DFT results

Crystal  Symmetry  Theory  Result
calcium phosphide CaP₄  #14  r2SCAN  nearest neighbours (P–P) 2.17 Å; nearest neighbours (Ca–P) 2.87 Å
Cd₂AsCl  #51  r2SCAN+rVV10  nearest neighbours (Cd–As) 2.52 Å; nearest neighbours (Cd–Cl) 2.64 Å
YMnNi2  R-3m  r2SCAN  nearest neighbours (Mn–Ni) 2.42 Å; nearest neighbours (Y–Ni) 2.76 Å
Sr3CuSn3  C2/m  r2SCAN  nearest neighbours (Cu–Sn) 2.77 Å; nearest neighbours (Sn–Sn) 2.93 Å; nearest neighbours (Sr–Sn) 3.35 Å
silver magnesium telluride Ag₁₄Mg₂Te₉  #2  r2SCAN+rVV10  nearest neighbours (Ag–Te) 2.77 Å; nearest neighbours (Mg–Te) 2.80 Å; nearest neighbours (Ag–Ag) 2.84 Å
Sr-In-Sn compound SrIn₇Sn₄  #2  r2SCAN  nearest neighbours (In–Sn) 2.95 Å; nearest neighbours (In–In) 2.96 Å; nearest neighbours (Sr–Sn) 3.46 Å
Sr-Y-In compound SrY₄In₅  #123  r2SCAN  nearest neighbours (Y–In) 3.23 Å; nearest neighbours (Sr–In) 3.50 Å
Mn-Fe compound Mn₂Fe₅  #2  r2SCAN  nearest neighbours (Fe–Fe) 2.41 Å; nearest neighbours (Mn–Fe) 2.52 Å
calcium magnesium vanadium fluoride CaMgVF₆  #163  r2SCAN+U  nearest neighbours (Mg–F) 1.99 Å; nearest neighbours (V–F) 2.08 Å; nearest neighbours (Ca–F) 2.28 Å
cerium manganese plutonium oxide CeMnPuO₆  #102  r2SCAN+U  nearest neighbours (Mn–O) 1.96 Å; nearest neighbours (Pu–O) 2.05 Å; nearest neighbours (Ce–O) 2.19 Å
ordered Ag₂Te₀.₇₅Se₀.₂₅  #1  r2SCAN  nearest neighbours (Ag–Se) 2.64 Å; nearest neighbours (Ag–Te) 2.75 Å
α-zirconium diiodide  -  r2SCAN+rVV10  nearest neighbours (Zr–I) 2.90 Å
KIBr  #12  r2SCAN+rVV10  nearest neighbours (I–I) 2.78 Å; nearest neighbours (I–Br) 3.18 Å; nearest neighbours (K–Br) 3.24 Å
francium strontium antimonide FrSrSb  #129  r2SCAN+rVV10  nearest neighbours (Sr–Sb) 3.32 Å; nearest neighbours (Fr–Sb) 3.89 Å
Ta₁₀Ge₆B  #162  r2SCAN  nearest neighbours (Ta–B) 2.28 Å; nearest neighbours (Ta–Ge) 2.65 Å; nearest neighbours (Ta–Ta) 2.65 Å
yttrium ruthenium selenide Y₄RuSe₂  #63  r2SCAN+rVV10  nearest neighbours (Y–Ru) 2.74 Å; nearest neighbours (Y–Se) 2.82 Å
lanthanum palladium copper germanide La₂PdCu₃Ge₄  #115  r2SCAN  nearest neighbours (Cu–Ge) 2.44 Å; nearest neighbours (Pd–Ge) 2.52 Å; nearest neighbours (La–Ge) 3.27 Å
potassium thallium bismuth sulfide K₃TlBi₂S₆  #12  r2SCAN+rVV10  nearest neighbours (Tl–S) 2.76 Å; nearest neighbours (Bi–S) 2.84 Å; nearest neighbours (K–S) 3.14 Å
CsInF4·2H2O  C2/c  r2SCAN  nearest neighbours (O–H) 1.00 Å; nearest neighbours (H–F) 1.53 Å; nearest neighbours (In–F) 2.07 Å; nearest neighbours (Cs–F) 3.02 Å
copper hafnium selenide Cu₃HfSe₄  #215  r2SCAN  nearest neighbours (Cu–Se) 2.48 Å; nearest neighbours (Hf–Se) 2.52 Å
indium plutonium tin bromide InPuSn₂Br₈  #2  r2SCAN+U  nearest neighbours (Sn–Br) 2.70 Å; nearest neighbours (Pu–Br) 2.89 Å; nearest neighbours (In–Br) 3.23 Å
BiSb₃O₉  #11  r2SCAN  nearest neighbours (Sb–O) 1.88 Å; nearest neighbours (Bi–O) 2.34 Å
Mg-In-Ga compound MgIn₈Ga₆  #148  r2SCAN  nearest neighbours (In–Ga) 2.79 Å; nearest neighbours (Mg–Ga) 2.96 Å
NiS₆Br₂  #2  r2SCAN+rVV10  nearest neighbours (S–S) 2.04 Å; nearest neighbours (Ni–S) 2.17 Å; nearest neighbours (Ni–Br) 2.32 Å